AuAg₅Te₄ (space group C2/m, #12) / DFT-HSE06 / computed energy band gap: 0.0 eV
RhMnScSi₂ (space group I4̄m2, #119) / DFT-r2SCAN / computed energy band gap: 0.0 eV
Cs₄O₂F₃ (space group C2/c, #15) / DFT-HSE06 / computed energy band gap: 2.6 eV
CuAsS (space group R-3m) / DFT-HSE06 / computed energy band gap: 0.0 eV
OsCeP₂ (space group R3̄m, #166) / DFT-HSE06 / computed energy band gap: 0.5 eV
Cs₅As₂Br₂ (space group Cmce, #64) / DFT-HSE06 / computed energy band gap: 0.7 eV
Cs2MnF4 (space group I4/mmm) / DFT-HSE06 / computed energy band gap: 5.2 eV
Rb₂GeOSeS (space group C2/m, #12) / DFT-HSE06 / computed energy band gap: 3.6 eV
Li₆O₅AsBr (space group F4̄3m, #216) / DFT-HSE06 / computed energy band gap: 5.6 eV
DySmCF₂ (space group P3m1, #156) / DFT-HSE06 (remark: 4f levels left out) / computed energy band gap: 1.8 eV
AlKSiS₄ (space group I4̄, #82) / DFT-HSE06 / computed energy band gap: 5.0 eV
Mg₂Ca₇N₆ (space group C2/m, #12) / DFT-HSE06 / computed energy band gap: 2.1 eV
C32H28Ag2F2N2O4 (space group P-1) / DFT-HSE06 / computed energy band gap: 3.6 eV
CuAuTe4 (space group P2/c) / r2SCAN+rVV10 / computed energy band gap: 0.0 eV
Cu₃O₃F (space group P1̄, #2) / DFT-HSE06 / computed energy band gap: 1.4 eV
ScNiLa₂O₆ (space group P2₁/c, #14) / DFT-HSE06 / computed energy band gap: 2.4 eV